{"compound": "ZrCo2Al", "space_group": "Fm-3m", "system": "(110) surface, 10.6 Å film", "method": "HSE06", "remark": "doubtful", "WF [eV]": 3.76}